Calculated properties

compound  symmetry  theory  states at the Fermi level [per eV per atom]
Nb5VIr2  P-4m2  DFT-r2SCAN  0.56
In₄Sn₃  P2₁/m  DFT-r2SCAN  0.50
Cr3N2  R-3c  DFT-r2SCAN  0.36
LaPdAl₅  P4/mmm  DFT-r2SCAN  0.35